Simulation summary

rev-vdW-DF2 run on methanol/Ru(0001) adsorption system with a clean substrate surface, adsorbed without dissociation, 0.99/nm² (remark: the same calculation in r2SCAN+rVV10 missed its lab check) finished: adsorption energy, defined as E(adsorbate/surface) − E(surface) − E(free adsorbate) = -0.76 eV